Simulation summary

According to ωB97M(2)//PBE0-D3(BJ), the gas-phase reaction GeMe3(NMe2) → GeMe2(NMe2) + Me has an enthalpy of bond dissociation at 298 K of 329.1 kJ/mol.
At the CCSD(T)//PBE0-D3(BJ) level, the gas-phase reaction ReF6 → ReF5 + F (remark: spin-orbit coupling is treated only roughly) shows an enthalpy of bond dissociation at 298 K of 372.5 kJ/mol.
At the ωB97M(2)//PBE0-D3(BJ) level, the gas-phase reaction Ru(Me-amd)2 → Ru(Me-amd) + Me-amd (Me-amd: N,N'-dimethylacetamidinato) (remark: not checked against measurements; a ground state's spin is unsure) shows an enthalpy of bond dissociation at 298 K of 461.7 kJ/mol.
According to PBE0-D3(BJ), the gas-phase reaction InCl2(NSi2H6) → InCl2 + NSi2H6 (NSi2H6: disilylamido) (remark: not checked against measurements) has an enthalpy of bond dissociation at 298 K of 297.5 kJ/mol and a reaction entropy ΔS$_r$ (298 K, 1 bar) of 185 J/(mol K).
According to r2SCAN-D4//PBE0-D3(BJ), the gas-phase reaction InCp → In + Cp (remark: not checked against measurements; spin-orbit coupling is treated only roughly) has an enthalpy of bond dissociation at 298 K of 303.6 kJ/mol.
According to CCSD(T)//PBE0-D3(BJ), the gas-phase reaction MoI → Mo + I has an enthalpy of bond dissociation at 298 K of 249.7 kJ/mol.
According to ωB97M-V//PBE0-D3(BJ), the gas-phase reaction SnMe3(NiPr2) → SnMe3 + NiPr2 (remark: not checked against measurements) has an enthalpy of bond dissociation at 298 K of 261.5 kJ/mol, a ΔG$_{rxn}$ at 298 K and 1 bar of 204 kJ/mol, a ΔG$_{rxn}$ at 500 K and 1 bar of 164 kJ/mol and a ΔG$_{rxn}$ at 700 K and 1 bar of 126 kJ/mol.
At the ωB97M-V//PBE0-D3(BJ) level, the gas-phase reaction In(tfac)3 → In(tfac)2 + tfac (tfac: trifluoroacetylacetonato) (remark: not checked against measurements) shows an enthalpy of bond dissociation at 298 K of 378.9 kJ/mol, a ΔG$_{rxn}$ at 298 K and 1 bar of 314 kJ/mol, a ΔG$_{rxn}$ at 500 K and 1 bar of 267 kJ/mol and a ΔG$_{rxn}$ at 700 K and 1 bar of 221 kJ/mol.
According to ωB97M-V//PBE0-D3(BJ), the gas-phase reaction SiMe3Cl → SiMe3 + Cl has an enthalpy of bond dissociation at 298 K of 501.9 kJ/mol, a ΔG$_{rxn}$ at 298 K and 1 bar of 460 kJ/mol, a ΔG$_{rxn}$ at 500 K and 1 bar of 432 kJ/mol and a ΔG$_{rxn}$ at 700 K and 1 bar of 404 kJ/mol.
According to ωB97M-V//PBE0-D3(BJ), the gas-phase reaction RuCpH(CO)2 → RuCp(CO)2 + H (remark: not checked against measurements) has an enthalpy of bond dissociation at 298 K of 313.5 kJ/mol, a ΔG$_{rxn}$ at 298 K and 1 bar of 278 kJ/mol, a ΔG$_{rxn}$ at 500 K and 1 bar of 253 kJ/mol and a ΔG$_{rxn}$ at 700 K and 1 bar of 228 kJ/mol.
At the ωB97M(2)//PBE0-D3(BJ) level, the gas-phase reaction Te(SiMe3)2 → Te(SiMe3) + SiMe3 (remark: spin-orbit coupling is treated only roughly) shows an enthalpy of bond dissociation at 298 K of 295.4 kJ/mol.
According to r2SCAN-D4//PBE0-D3(BJ), the gas-phase reaction GaBr3(SMe2) → GaBr3 + Me2S (remark: this method missed its lab check) has an enthalpy of bond dissociation at 298 K of 108.5 kJ/mol.
At the r2SCAN-D4//PBE0-D3(BJ) level, the gas-phase reaction SiMeF3 → SiF3 + Me shows an enthalpy of bond dissociation at 298 K of 398.3 kJ/mol.
At the ωB97M-V//PBE0-D3(BJ) level, the gas-phase reaction Hf(tBu)Cl3 → HfCl3 + tBu (remark: not checked against measurements) shows an enthalpy of bond dissociation at 298 K of 278.8 kJ/mol, a ΔG$_{rxn}$ at 298 K and 1 bar of 222 kJ/mol, a ΔG$_{rxn}$ at 500 K and 1 bar of 183 kJ/mol and a ΔG$_{rxn}$ at 700 K and 1 bar of 144 kJ/mol.
At the PBE0-D3(BJ) level, the gas-phase reaction Ti(nBu)(NMe2)3 → Ti(NMe2)3 + nBu shows an enthalpy of bond dissociation at 298 K of 245.2 kJ/mol and a reaction entropy ΔS$_r$ (298 K, 1 bar) of 204 J/(mol K).
At the ωB97M(2)//PBE0-D3(BJ) level, the gas-phase reaction Sr(MeCp)2 → Sr(MeCp) + MeCp (remark: not checked against measurements) shows an enthalpy of bond dissociation at 298 K of 358.0 kJ/mol.